Calculated properties

We ran r2SCAN+rVV10 on perovskite BaTiO3 with 1 La for Ba and 1 K for Ba in 8 formula units (lowest arrangement found, stress-free, space group Cm) (remark: not checked against measurements) and found that its average Ba bond length is 2.816 Å, its shortest nearest-neighbour bond length at Ba sites is 2.749 Å, its effective coordination number (ECoN) of Ba is 11.9, its maximum atomic displacement of Ba relative to its ideal position is 0.10 Å, its average K bond length is 2.850 Å and its shortest nearest-neighbour bond length at K sites is 2.776 Å.